Computed values

crystal & symmetry & system & method & atomic volume [Å^3/atom] \\
\hline
CdZnS$_{2}$ (cadmium zinc sulfide) & P3m1 & P3m1 ordered phase, 25% dissimilar pairs & Stillinger-Weber (force field) & 22.1 \\
Ta$_{2}$ZrN$_{3}$ (tantalum zirconium nitride) & P-6m2 & - & PBEsol & 11.1 \\
SnPb$_{4}$Ge$_{5}$ (tin lead germanide) & Imm2 & - & PET-OMat-S (machine-learned potential) & 32.7 \\
ThCr2Si2-type SrPd2Sb2 & I4/mmm & - & r2SCAN & 23.8 \\